DFT results

compound & system & functional & remark & C-N bond distance [Å] & minimum bond distance r$_{min}$(C–C) [Å] & maximum bond distance r$_{max}$(C–C) [Å] & height relative to the topmost heavy atom of the surface before adsorption [Å] \\
\hline
amorphous SiO$_{2}$ with a surface OH density of 4.1 nm⁻² & C atom (in a molecule with no bond to the surface; bonded to N and 3 C) of intact adsorbed tBuNH2, 0.69 nm⁻² coverage & r2SCAN+rVV10 & one small patch, and a learned potential made the glass; the surface is metastable, as it has a lower form; at best metastable, as a reacted form is lower & 1.49 & 1.52 & 1.53 & 0.2 \\